First-principles data

According to r²SCAN, a Ga atom (bonded to 4 O; 3.86 Å from the defect) at an O vacancy (charge 0; the missing O was bonded to 2 In and 2 Ga; nearest metals In at 1.8 Å, Ga at 1.8 Å, In at 2.1 Å, Ga at 2.3 Å and Ga at 3.7 Å) in amorphous In-Ga oxide (In:Ga = 2:1) (remark: not checked against measurements; a learned potential made the glass; with the core hole its sign may differ) has a Ga 1s binding energy shift in the initial-state approximation, relative to the Ga mean in the pristine film of 0.03 eV and a ΔEB(Ga 1s, initial state) with respect to the same site in the defect-free cell of -0.03 eV.
At the r²SCAN level, a Si–H defect pair (Si_{B}–H_{i}) in cubic boron nitride (charge 0, C3v symmetry, atom: the defect's Si, with 1 H and 4 N as neighbours) shows an on-site force constant along the stiffest axis (all other atoms fixed) of 49.2 eV/Å², an intermediate principal value of the onsite force-constant tensor Φii (all other atoms clamped) of 47.3 eV/Å² and a self-force constant along the softest principal axis with the rest of the lattice frozen of 47.2 eV/Å².
According to DD-RSH-CAM, a Mn substitutional on In (Mn_{In}) in indium nitride (InN) (remark: a further charge may be stable; a charge may not be stable; this method missed its lab check) has a highest stable charge state of 2 e.
According to optB88-vdW//rev-vdW-DF2, the reaction ScCp2Cl* → Sc(cyclo[CCHCHCHCH])CpCl* + H* on Al/Sc-terminated Al3Sc(111) precovered with 10.3 Sc per nm² (2.03 nm² cell) (remark: the same calculation in rev-vdW-DF2 missed its lab check on clean surfaces' barriers; the surface itself rearranges) has an apparent activation barrier, referenced to the gas-phase reactant of -3.24 eV.
According to RPBE on rescaled r2SCAN geometries, a freestanding 0.78 nm thick membrane with (111) surface orientation, made of OsAl (Pm-3m, #221) (9 atomic planes, top and bottom surfaces terminated by aluminum) (remark: this method missed its lab check on elements' work functions) has a WF of 4.61 eV.
According to ωB97X-D3(BJ), the gas-phase ligand exchange MoH2(EtCp)2 + AlH3 → MoH3(EtCp) + AlH2(EtCp) has a 298 K reaction entropy at 1 bar of 88.3 J/(mol K) and a reaction zero-point energy change ΔE_ZPE of -8.6 kJ mol⁻¹.
According to RPBE//rev-vdW-DF2, WOF4 on the Si-terminated tetragonal WSi2(112) surface at an initial Cl coverage of 6.4 atoms/nm² (supercell area of 1.24 nm²) (remark: the same calculation in rev-vdW-DF2 missed its lab check on clean surfaces; the surface itself rearranges; the layer has a lower arrangement that the search missed; may include a further rebuilding of the surface) has an adsorption energy E_ads (negative = bound) of 0.27 eV.
According to r2SCAN on HSE06 geometries, Zn on Si's site next to interstitial Ni in diamond cubic Si (Fd-3m) (charge 0, spin 1, about C3v symmetry, nucleus: Si with 4 Si at 2.36 Å, 5.99 Å from the atom with the most spin, mean of 6 alike) (remark: the ground state is unsure; the isotropic part lacks core polarization) has an isotropic hyperfine interaction with the ²⁹Si nucleus of -8.06 MHz and a silicon-29 dipolar hyperfine coupling constant (A∥ − A_iso)/2 of -1.62 MHz.
At the PBEsol + harmonic transition-state theory on rescaled r2SCAN geometries and vibrations level, diffusion of interstitial B in Nb4N3 (I4/mmm, #139) (in-plane (001) diffusion, fastest direction, B kicking out N, 1 bar B2H6 / 1 bar H2, dilute-solution limit without compound formation) (remark: not checked against measurements; a lower path may have been missed; beyond the dilute limit, so only a formal value) shows a log₁₀ of the permeability Φ (atoms m⁻¹ s⁻¹) at 100 °C of -21.0, a log₁₀ of the permeability Φ (atoms m⁻¹ s⁻¹) at 400 °C of 0.8 and a log₁₀ of the permeability Φ (atoms m⁻¹ s⁻¹) at 800 °C of 11.0.
At the HSE level, a C–Ca defect pair (C_{N}–Ca_{Al}) in aluminum nitride (AlN) (most favourable atomic arrangement for each defect charge) (remark: the pair may not be bound; not checked against measurements) shows a defect relaxation volume in charge state -2 at EF = E_VBM of 17.1 Å3, a defect relaxation volume in charge state -2 at EF = E_CBM of 3.1 Å3, a rate of change of the formation energy with equibiaxial tensile strain in (001), charge -2, Fermi level at the top of the valence band of -683 meV/% and a ∂E_form/∂ε for [100] uniaxial loading with free lateral relaxation, tensile strain positive, charge -2, Fermi energy at the VBM of -242 meV/%.
According to LAK on r2SCAN geometries, BP (F-43m) with Se on 3.12% of the P sites (1.3×10²¹ cm⁻³) (periodic array of neutral dopants, at the undoped r2SCAN lattice, no spin-orbit coupling) (remark: the same calculation in HSE06 missed its lab check) has a Fermi level with the valence band maximum set to zero of 2.027 eV, an electron optical effective mass of 0.436 mₑ and a ħω_p of 2.06 eV.
At the PBE0-D3(BJ) on r2SCAN+rVV10 geometries level, the reaction Ga-O + NH3 → Ga-NH2 + H-O of one molecule with one Ga-O bond in amorphous InGaZnO4 (at one 1.91 Å bond picked for a low transition state, with the attacked Ga bonded to 5 O, and the leaving O to 2 Ga and 1 In at angles of 104° and 105° to the bond) (remark: barely checked against measurements; a learned potential made the glass; other bonds change too; probably about 0.2 eV too low, to judge by coupled cluster on molecules; the search is unsure in glasses with a metal) shows a transition-state energy relative to the gas-phase molecule and pristine glass of 0.26 eV.